DFT results

According to r²SCAN+SOC, AuBaGe2In (I4mm) has a density of states N(E) averaged over approximately E_F ± 0.2 eV of 0.347 states/eV per atom.